{"formula": "amorphous Ga-Zn oxide (Ga:Zn = 5:1)", "case": "O atom (bonded to 2 Ga and 1 Zn; 2.88 Å from the defect) at an O vacancy with one H 2.2 Å away (charge -1; as H on metal; the missing O was bonded to 2 Ga and 1 Zn; the metals nearest to the vacant site are Ga at 1.6 Å, Ga at 1.7 Å, Zn at 2.4 Å, Ga at 3.0 Å and Ga at 3.1 Å)", "xc": "LAK on r²SCAN geometries", "remark": "such values missed their lab check; a learned potential made the glass; metals trap two of the electrons", "¹⁷O quadrupole coupling constant (C_Q) [MHz]": 5.56}
{"formula": "clean TiN(100) surface", "case": "ordered monolayer of the sulfonic acid C4H10O3S (R-SO3H → RSO3* + ½ H2, R = butyl)", "xc": "BEEF-vdW on rev-vdW-DF2 geometries", "remark": "this kind of calculation missed its lab check", "SAM packing density with the lowest energy per adsorbate (3.2 vs 3.74 vs 4.48) [molecules/nm²]": 3.20}
{"formula": "metathesis reaction BBr3 + BCl3 → BBr2Cl + BBrCl2 in the gas phase", "xc": "CCSD(T)//ωB97X-D3(BJ)", "remark": "not checked against measurements; its basis overbinds saddles with such heavy atoms, so the barrier is probably too low", "TS enthalpy at 298 K relative to separated reactants (singlet pathway, step 2 of 2) [kJ mol⁻¹]": 62.5}
{"formula": "amorphous In-Ga mixed oxide with a molar In-to-Ga ratio of 1:1", "case": "O atom (bonded to 3 Ga; 3.40 Å from the defect) at an O vacancy holding two H (charge +2; as one H on metal and a hydroxyl; the missing O was bonded to 3 Ga; nearest metals Ga at 1.9 Å, Ga at 2.0 Å, Ga at 2.4 Å, In at 3.3 Å and Ga at 3.3 Å)", "xc": "DFT-r2SCAN", "remark": "not checked against measurements; a learned potential made the glass; without the cell's charged background, about 0.2 eV higher per unit of positive charge; with the core hole its sign may differ", "ΔEB(O 1s, initial state) with respect to the pristine-film O average [eV]": 0.27, "O 1s BE shift (initial state only, same atom, defective minus pristine) [eV]": 0.07}
{"formula": "amorphous 2:3:1 indium-gallium-zinc oxide", "case": "Ga atom (bonded to 4 O; 3.75 Å from the defect) at interstitial H (charge -1; as H on metal; nearest metals In at 1.7 Å, In at 3.0 Å, Ga at 3.1 Å, Ga at 3.3 Å and Ga at 3.6 Å)", "xc": "DFT-r2SCAN", "remark": "not checked against measurements; a learned potential made the glass; usually not the lowest form at this charge; without the cell's charged background, about 0.2 eV higher per unit of positive charge; with the core hole its sign may differ", "ΔEB(Ga 1s, initial state) with respect to the pristine-film Ga average [eV]": 0.47, "Ga 1s BE shift (initial state only, same atom, defective minus pristine) [eV]": 0.03}
{"formula": "heterobilayer with ZrS2 on top of polar CuBiP2S6", "case": "√3×√3-on-1×1 heterostructure, rotation angle θ = 30°, misfit strain in the polar layer, which is polarized away from the ZrS2 on its Cu-free side", "xc": "HSE06 on r²SCAN+rVV10 geometries", "remark": "not checked against measurements", "Ev(ZrS2) − Ev(polar layer) [eV]": -0.262, "ZrS2 VB edge position relative to E_vac below the polar layer [eV]": -6.811, "conduction band discontinuity, Ec(ZrS2) − Ec(polar layer) [eV]": -1.158, "ZrS2 CB edge vs. vacuum below the polar layer [eV]": -4.786}
{"formula": "hydroxyl-covered hexagonal La2O3(0001) bearing 10.0 OH groups per square nanometer", "case": "surface O atom (bonded to H and 2 La, and to Hf of the adsorbate; 0.1 Å below the adsorbate-free surface's top heavy atom) beside the adsorbed product of the step O-Hf(C5H5)(NMe2)2* + H2O → O-Hf(C5H5)(NMe2)(OH)* + HNMe2 (earlier: HfCp(NMe2)3 binds at O-H and loses NMe2 as HNMe2), areal coverage of 0.83 per square nanometer", "xc": "r²SCAN on r²SCAN+rVV10 geometries", "remark": "one of several forms of this termination; the surface is metastable, as it has a lower form; the product may have lower forms; a little less sure, as it converged slowly", "O Bader charge (core-hole state, incl. hole charge) [e]": -0.86}
{"formula": "β-Si3N4(0001) with 6.0 NH2 and 6.0 NH per nm²", "case": "etch step (*N)2(*NH)Si(CF3) + HF(g) → (*N)2(*NH)SiF + CHF3(g) (HF replacing CF3), 1.50 nm² cell", "xc": "transition-state theory on rev-vdW-DF2//r²SCAN+rVV10", "remark": "r2SCAN+rVV10 missed its lab check on barriers; a higher saddle may lie on the way; a lower path may exist", "log₁₀ of the barrier-crossing rate (s⁻¹ per free site) from the gas phase at 250 °C and 1 Torr": -12.9, "log₁₀ of the barrier-crossing rate (s⁻¹ per free site) from the gas phase at 600 °C and 1 Torr": -6.0, "log10(k/s⁻¹) for barrier crossing from the adsorbed state at 25 °C": -26.8, "log10(k/s⁻¹) for barrier crossing from the adsorbed state at 250 °C": -9.1, "log10(k/s⁻¹) for barrier crossing from the adsorbed state at 600 °C": 0.3}
{"formula": "reaction [CH3][N]1[SiH2]2[N]([CH3])[C]12[CH3]* → [CH3][N]1[SiH]2[N]([CH3])[C]12[CH3]* + H* on Ni/Si-terminated NiSi(010) (axes b < a < c)", "xc": "optB88-vdW//rev-vdW-DF2", "remark": "the same calculation in rev-vdW-DF2 missed its lab check; a bond is so stretched that an adsorbate may be little more than its pieces", "transition-state energy relative to the adsorbed reactant [eV]": 0.15}
{"formula": "elementary step CH2CHCH* + * → CHCHCH* + H* on Rh(100)", "xc": "r²SCAN+rVV10//rev-vdW-DF2", "remark": "not checked against measurements", "reaction energy with each species adsorbed separately [eV]": -0.28}
{"formula": "reaction MoH2Cp2* → MoH2(cyclo[CCHCHCHCH])(Cp)* + H* on Mo(110) precovered with 10.3 CO per nm²", "case": "slab cell with a surface area of 1.75 nm²", "xc": "optB88-vdW//rev-vdW-DF2", "remark": "the same calculation in rev-vdW-DF2 missed its lab check on clean surfaces' barriers; the barrier may be far too high, as the path may not begin at the reactant's lowest pose", "ΔEa,app (covered − clean), with gas-phase reference states [eV]": 2.68}
{"formula": "aqueous reaction SiF3-N(SiH3)2 + F⁻ (Si–N cleavage, SiN_x cluster model)", "case": "1 M etchant, 4 more waters treated explicitly, associative channel", "xc": "ωB97M-V/SMD//B3LYP-D4", "remark": "this method missed its lab check", "G(reactant complex) − G(separated reactants) at 25 °C [kJ mol⁻¹]": 30.5, "G_rel of the 1st intermediate (adduct, T = 25 °C, referenced to separated reactants) [kJ mol⁻¹]": -33.9, "G_rel(TS2) at 25 °C (Si–O bond making, isolated reactants = 0) [kJ mol⁻¹]": -12.7, "Gibbs energy ΔG of the 2nd intermediate (addition complex) relative to the infinitely separated reactants at 25 °C [kJ mol⁻¹]": -25.8, "ΔG(separated reactants → TS3) at 25 °C with 3 H transfers in TS3 [kJ mol⁻¹]": 20.9, "Gibbs free energy change for forming the third intermediate (adduct) from the isolated reactants at 25 °C [kJ mol⁻¹]": -39.5}
{"formula": "amorphous In-Ga-Zn oxide (In:Ga:Zn = 1:4:1)", "case": "Ga atom (bonded to 4 O; 2.69 Å from the defect) at interstitial H (charge -1; as a hydroxyl; nearest metals Ga at 2.4 Å, Ga at 2.7 Å, In at 2.8 Å, In at 3.0 Å and Ga at 3.1 Å)", "xc": "DFT-r2SCAN", "remark": "not checked against measurements; a learned potential made the glass; metals trap two of the electrons, and in HSE06 such forms are almost never as stable as charge +1; without the cell's charged background, about 0.2 eV higher per unit of positive charge; with the core hole its sign may differ", "ΔEB(Ga 1s, initial state) with respect to the pristine-film Ga average [eV]": 0.10, "Ga 1s BE shift (initial state only, same atom, defective minus pristine) [eV]": 0.04}
{"formula": "cuprite Cu2O", "case": "Cl-vacancy pair (Cl_O–V_O), lowest formation energy configuration for each q", "xc": "DFT-HSE06", "remark": "the supercell may bias an open shell's anisotropy; not checked against measurements", "P_min (q = 0), lowest principal value of the elastic dipole tensor Pij (P > 0 for expansion) [eV]": -8.7, "intermediate eigenvalue of the elastic dipole tensor in charge state 0 (positive for lattice expansion) [eV]": -8.4, "maximum eigenvalue of the elastic dipole tensor Pij for q = 0 (positive = expansive) [eV]": 1.4}
{"formula": "aqueous cleavage of the Si-Si bond of SiH(OH)-SiH2 in the ring SiH(OH)(SiH2)5 (a cluster model of amorphous silicon) by HF", "case": "1 M etchant, 3 more waters treated explicitly, associative channel", "xc": "ωB97M-V/SMD//B3LYP-D4", "remark": "this method missed its lab check; the change with temperature is unreliable", "ΔG‡(80 °C, largest rise from reactants or any earlier minimum) [kJ mol⁻¹]": 86.5, "lg(k/s⁻¹) per bond from Eyring theory at 80 °C and c(etchant) = 1 mol/L": 0.1}
{"formula": "(0001)-oriented α-Al2O3 with a hydroxylated surface (15.3 bridging OH sites/nm²)", "case": "band of the scissor of CH2 bonded to C and Ru (one mode per cell) at the reacting site after the step Ru(dmbd)(CO)3 → Ru(dmbd)(CO)2* + CO (dmbd = 2,3-dimethylbutadiene), 1.4 nm² per periodic cell", "xc": "rev-vdW-DF2", "remark": "not checked against measurements; the product may have lower forms", "IR band intensity per simulation cell (electric field along the surface normal) [km/mol]": 1.8}
{"formula": "amorphous 3:2:1 indium-gallium-zinc oxide", "case": "O atom (bonded to 1 Ga and 2 Zn; 3.32 Å from the defect) at an O vacancy (charge 0; the missing O was bonded to 2 In, 1 Ga and 1 Zn; nearest metals Ga at 1.5 Å, In at 2.1 Å, In at 2.6 Å, Zn at 2.9 Å and Zn at 3.0 Å)", "xc": "HSE06 on r²SCAN geometries", "remark": "such values missed their lab check; a learned potential made the glass", "¹⁷O quadrupole coupling constant (C_Q) [MHz]": 5.21}
{"formula": "reaction Ir(acac)(CO)2* + O* → Ir(acac)(CO)* + CO2* on Ir(100)", "case": "acac: acetylacetonate", "xc": "harmonic transition-state theory on optB88-vdW//rev-vdW-DF2", "remark": "the same calculation in rev-vdW-DF2 missed its lab check on barriers; only an estimate, as no saddle converged", "lg(kf/s⁻¹) at 200 °C, site-normalised, unit coverages": -0.3, "lg(kf/s⁻¹) at 300 °C, site-normalised, unit coverages": 1.9, "lg(kf/s⁻¹) at 400 °C, site-normalised, unit coverages": 3.4, "lg(k_rev/s⁻¹) at 300 °C, site-normalised, unit coverages": 5.6}
{"formula": "the reaction Si2H6* → 2 SiH3* on Co/Si-terminated CoSi(100) precovered with 3.4 CO per nm²", "case": "1.17 nm² cell", "xc": "rev-vdW-DF2", "transition-state Si–Si bond length for the bond being broken [angstrom]": 3.43, "absolute value of the transition-state imaginary frequency, frozen slab [cm^-1]": 151, "net QTAIM charge on the adsorbate in the transition state [e]": 0.30, "change in forward activation energy on including zero-point energy [eV]": 0.01}
{"formula": "amorphous 2:1:3 indium-gallium-zinc oxide", "case": "Ga atom (bonded to 4 O; 2.98 Å from the defect) at interstitial H (charge +1; as a hydroxyl; nearest metals Zn at 2.4 Å, In at 2.5 Å, Zn at 2.7 Å, In at 2.7 Å and Ga at 3.0 Å)", "xc": "DFT-r2SCAN", "remark": "not checked against measurements; a learned potential made the glass; includes a lasting rearrangement of the glass; without the cell's charged background, about 0.2 eV higher per unit of positive charge; with the core hole its sign may differ", "ΔEB(Ga 1s, initial state) with respect to the pristine-film Ga average [eV]": 0.11, "Ga 1s BE shift (initial state only, same atom, defective minus pristine) [eV]": -0.01}
{"formula": "a shorted capacitor of wurtzite Al0.67Sc0.33N (0001) on Pt(111) and under Pd(111)", "case": "8 cation planes thick, ordered alloy with zigzag chains of the rarer cation, fcc Pt and fcc Pd strained to fit the film, abrupt single-domain model, polarized away from the top interface, at the interface that the polarization points toward", "xc": "r²SCAN+rVV10", "remark": "not checked against measurements", "out-of-plane separation Δz between the film's outermost cations and the electrode's terminating plane [angstrom]": 2.41, "intralayer buckling of the electrode's 1st layer [angstrom]": 0.10, "electrode Bader charge (half nearest the interface) [e/nm²]": -5.28, "average Bader charge per N atom in the film's outermost N layer [e]": -2.18, "Δz_max of the film's N beyond its outermost cations [angstrom]": -0.45}
{"formula": "surface-bound Si(CH3)3(N(C(CH3)(NCH3))(CH3)) splitting into surface-bound Me-amd and Si(CH3)3 on Co(0001)", "case": "Me-amd: N,N'-dimethylacetamidinate", "xc": "rev-vdW-DF2", "remark": "not checked against measurements", "reaction energy with each species adsorbed separately [eV]": -0.59}
{"formula": "ZrSiO4", "sg": "I41/amd", "case": "H interstitial defect, total spin moment of 1 μB in the 0 charge state and 0 μB in the -1 charge state, with a metastable structure in the 0 charge state", "xc": "DD-r²SCAN", "remark": "one charge is never the lowest (negative U); such values missed their lab check", "classical (Franck-Condon) emission energy for radiative electron capture at charge 0 [eV]": 0.88, "vertical photoionisation energy for electron release from charge state -1 [eV]": 5.66, "photon energy of vertical emission on hole capture at charge -1, if radiative [eV]": 2.02, "Franck-Condon photoionization energy for hole release from charge 0 [eV]": 6.80}
{"formula": "h-BN", "sg": "P63/mmc", "case": "C-C pair (C_B–C_N), at the measured lattice, charge +1, spin 1/2, about C2v symmetry, nucleus: N with 3 B at 1.43 to 1.46 Å, 4.28 Å from the atom with the most spin", "xc": "r²SCAN on HSE06 geometries", "remark": "in a test radical the isotropic part was over 25% off the all-electron value", "isotropic part of the nitrogen-14 hyperfine tensor [MHz]": 1.83, "nitrogen-14 anisotropic hyperfine parameter (A∥ − a)/2 [MHz]": 1.49}
{"formula": "Ti2AlC", "sg": "P63/mmc", "case": "fluorine trapped by the carbon vacancy, fluorine with 6 Ti in its first coordination shell", "xc": "DFT-r2SCAN", "q_Bader(F) [e]": -0.89, "V_Bader(F) [Å^3]": 9.3}
{"formula": "gaseous ZrCl3(hmds)", "case": "name: (bis(trimethylsilyl)amido)trichlorozirconium", "xc": "binary-encounter-Bethe (BEB) theory on Hartree-Fock orbitals with an ωB97M-V threshold", "remark": "not checked against measurements", "ionization rate constant Kiz for Maxwellian electrons at Te = 2 eV [m³/s]": 5.1e-16, "ionization rate constant Kiz for Maxwellian electrons at Te = 3 eV [m³/s]": 5.2e-15, "ionization rate constant Kiz for Maxwellian electrons at Te = 5 eV [m³/s]": 4.1e-14, "ionization rate constant Kiz for Maxwellian electrons at Te = 10 eV [m³/s]": 2.4e-13}
{"formula": "N vacancy near the interface of Si3N4 on polar GaN surfaces", "case": "6.0 Å into GaN from interface 2, N-face GaN (000-1) / Si3N4, 4-fold Ga coordination", "xc": "DFT-HSE06", "remark": "one site in one model; this method missed its lab check", "Et − Ev (+3/+1), GaN [eV]": 0.44, "trap level (+3/+1) below EC of GaN [eV]": 2.77, "(+3/+1) charge transition level above the a-Si3N4 VBM [eV]": 0.19, "EC − Et (+3/+1, a-Si3N4) [eV]": 4.25, "Et − Ev (+1/0), GaN [eV]": 2.95, "trap level (+1/0) below EC of GaN [eV]": 0.26}
{"formula": "α-GaN", "case": "Fe-Li pair (Fe_Ga–Li_Ga), charge 0, spin 5/2, about C1 symmetry, nucleus: N with 1 Fe at 1.85 Å, 2 Ga at 1.95 to 1.96 Å and 1 Li at 2.15 Å, 1.85 Å from the atom with the most spin", "xc": "r²SCAN on HSE06 geometries", "remark": "the ground state is unsure; may be spin-contaminated; in a test radical the isotropic part was over 25% off the all-electron value", "isotropic part of the nitrogen-14 hyperfine tensor [MHz]": 3.06, "nitrogen-14 anisotropic hyperfine parameter (A∥ − a)/2 [MHz]": -3.16}
{"formula": "GaAl3P4", "sg": "P-43m", "case": "Co interstitial defect, atomically ordered alloy", "xc": "DD-RSH-CAM", "remark": "a lower state may be missing; a further charge may be stable; this method missed its lab check", "highest stable charge state [e]": 2, "lowest stable charge state [e]": 0.00}
{"formula": "CdTe (F-43m) with Cl on 1.56% of the Te sites (2.3×10²⁰ cm⁻³)", "case": "periodic array of neutral dopants, at the undoped r2SCAN+rVV10 lattice, no spin-orbit coupling", "xc": "LAK on r²SCAN geometries", "remark": "the same calculation in HSE06 missed its lab check", "theoretical doping-induced band gap change between the host-like band edges [eV]": -0.069}
{"formula": "amorphous 2:1:2 indium-gallium-zinc oxide", "case": "In atom (bonded to 6 O; 4.00 Å from the defect) at an O vacancy holding one H (charge +1; as H on metal; the missing O was bonded to 3 In and 1 Zn; nearest metals In at 1.8 Å, Zn at 2.0 Å, In at 2.2 Å, Ga at 3.5 Å and Zn at 3.7 Å)", "xc": "DFT-r2SCAN", "remark": "not checked against measurements; a learned potential made the glass; includes a lasting rearrangement of the glass; without the cell's charged background, about 0.2 eV higher per unit of positive charge; with the core hole its sign may differ", "ΔEB(In 1s, initial state) with respect to the pristine-film In average [eV]": -0.09, "In 1s BE shift (initial state only, same atom, defective minus pristine) [eV]": 0.31}
{"formula": "the reactant complex of the gas-phase reaction Hf(CH3O)(MeCp)2(CH3) + Si(O)(OSiH3)2 → Hf(OSi(OSiH3)2(cyclo[C(CH3)CHCHCHCH]))(CH3O)(MeCp)(CH3)", "case": "singlet; second reactant: a molecular model of a silanone, which is an Si=O; surface modeled: silica", "xc": "ωB97X-D3(BJ)", "interatomic distance R(Hf-C) for the bond cleaved during the reaction [angstrom]": 2.50, "Mayer bond order of the reaction's scissile Hf–C bond": 1.73, "Hf–O distance (bond formed in the reaction) [angstrom]": 4.48, "Hf-O MBO (bond formed on reaction)": 0.00, "Si–C distance (bond formed in the reaction) [angstrom]": 4.25, "Si-C MBO (bond formed on reaction)": 0.00}